Calculated properties

Ba2NF in I41/amd by DFT (r2SCAN) → calculated density 5.52 g/cc, energy relative to competing phases 42 meV per atom, cohesive energy 4.36 eV/atom
BaI6 in P4/mcc, #124 by DFT (PBE) → calculated density 3.29 g/cc, cohesive energy 2.17 eV/atom